Calculated properties

compound  symmetry  system  functional  result
tetragonal Fe₅Ni₇  P4/mmm  double counting: fixed, bands: r2scan, kelvin: 600  r²SCAN+DMFT at 600 K with a fixed double counting, paramagnetic, with an assumed rate for phonons  DMFT-calculated specific electrical resistance at 600 K 84 uOhm cm; Seebeck coefficient S at T = 600 K from dynamical mean-field theory 5.7 μV/K
triclinic Co₁₃Ir₂  P1̄  -  r²SCAN+DMFT at 600 K with a fixed double counting, paramagnetic, with an assumed rate for phonons  DMFT-calculated specific electrical resistance at 600 K 26 uOhm cm
orthorhombic Fe₁₄GaGe  Cmmm  -  r²SCAN+DMFT at 600 K with a fixed double counting, paramagnetic, with an assumed rate for phonons  DMFT-calculated specific electrical resistance at 600 K 106 uOhm cm; Seebeck coefficient S of the paramagnetic phase at T = 600 K from DMFT 2 μV/K
tetragonal Mn₆AlGe  P4/mmm  -  r²SCAN+DMFT at 600 K with a fixed double counting, paramagnetic, with an assumed rate for phonons  DMFT-calculated specific electrical resistance at 600 K 182 uOhm cm; Seebeck coefficient S at T = 600 K from dynamical mean-field theory 3.8 μV/K